When an In atom (bonded to 6 O at 2.09 to 2.35 Å) in InGaZnO4 with an amorphous structure (pristine, quenched model 8) is calculated with DFT-r2SCAN (remark: such values missed their lab check, which had only other elements; a learned potential made the glass), the ¹¹⁵In NQCC (C_Q) is 139 MHz and the quadrupolar asymmetry parameter ηQ is 0.45.